First-principles data

Within r2SCAN on HSE06 geometries, the vacancy-carbon pair (v_B–C_B) in h-BN (at the measured lattice, charge -1, spin 1/2, about Cs symmetry, nucleus: B with 3 N at 1.39 to 1.47 Å, 1.39 Å from the atom with the most spin) (remark: in a test radical the isotropic part was over 25% off the all-electron value) is found to have an isotropic ¹¹B hyperfine coupling constant of -11.4 MHz and a ¹¹B anisotropic hyperfine constant b (A∥ = a + 2b) of 3.37 MHz.